Computed values

- NbOI2-structured NbOI2 in the monolayer limit, at +2% strain along the metal-oxygen chain axis with the other axis held, uniform polarization reversal at fixed lattice: HSE06 on r²SCAN+rVV10 geometries (remark: not checked against measurements; not at this method's own saddle) switching barrier 115.96 meV per 8-atom cell